- hydroxylated m-HfO$_2$($\bar{1}$11) with terminal and bridging OH coverages of 2.3 and 2.3 nm⁻², Cl atom (bonded to Hf of the surface; accepting an H bond from O) of reacted SiMeCl3 (split into CH3Cl2Si (on Hf and O) and Cl (on Hf)), adsorbed at an areal density of 0.76/nm²: r2SCAN ΔSCF on r2SCAN+rVV10 geometries (remark: not checked against measurements; other products may be lower) core-level Cl 2p3/2 binding-energy shift (relative to Cl bonded to Si in gaseous SiMeCl3) -3.40 eV, initial-state part of the Cl 2p3/2 shift (relative to Cl bonded to Si in gaseous SiMeCl3) -1.91 eV, final-state (screening) part of the Cl 2p3/2 shift (relative to Cl bonded to Si in gaseous SiMeCl3) -1.49 eV